Calculated properties

GGA-PBEsol predicts that AlGaNP (P3m1, #156) (-2.25% uniaxial strain along [11-20], other dimensions held) (remark: without LO-TO splitting) has a maximum zone-center phonon frequency (no LO-TO splitting) of 713 cm^-1.

GGA-PBEsol predicts that magnesium metaborate (MgB2O4) (C2/c, #15) (remark: without LO-TO splitting) has a maximum zone-center phonon frequency (no LO-TO splitting) of 1131 cm^-1.

PET-OMat-S (machine-learned potential) predicts that Ba4ZnCdAs4 (Cm) (remark: doubtful: this method may have relaxed the cell to another structure than the given one) has a Hill shear modulus of 16.50 GPa and an E_Hill of 41.78 GPa.

SevenNet-l3i5 (machine-learned potential) predicts that SnMg2GeO6 (R3, #146) has a mean atomic volume of 11 Å³/atom.

r²SCAN predicts that BeCdSn2SbAs3 (Cm) (-2.4% biaxial strain in the (001) plane) has a mean atomic volume of 26 Å³/atom.

HSE gives InNaCs2H6 (Fm-3m, #225) (at 1.5 GPa) a calculated E_gap of 2.3 eV.

GGA-PBEsol gives BiLi2CsBr6 (R-3, #148) a reciprocal of the direction-averaged inverse hole effective mass of 1.857 m₀, a Hill shear modulus of 6.21 GPa, an E_Hill of 15.96 GPa, a C11 of 25.86 GPa and a C12 of 8.42 GPa.

LDA gives LiSrP (P63/mmc) (on the lattice of LiBaP) a calculated lowest direct bandgap of 0.995 eV.

HSE predicts that NiRuSc2 (P4/mmm, #123) has an average DOS within approximately ±0.2 eV of the Fermi level of 0.249 states/eV per atom and a mean Fermi velocity ⟨vF⟩ of 5.138 10⁵ m/s.

MS0 gives Ga2ZnPt2 (P-3m1, #164) a mean atomic volume of 16 Å³/atom.

HSE12s predicts that CaRh2TlGe (I4mm) (at 5 GPa) has a mean atomic volume of 19 Å³/atom.

GGA-PBEsol gives TaRuN2 (Pmm2) a mean atomic volume of 11 Å³/atom.